NaBC [P63/mmc], +1.5% biaxial strain in the (0001) plane
functional: r2SCAN+D3(BJ)-ATM
wavenumber of the lowest-lying optical phonon at the Brillouin zone centre (negative if imaginary): 163.9 cm-1
mean electronic dielectric constant ε∞: 7.900
direction-averaged n(0): 2.811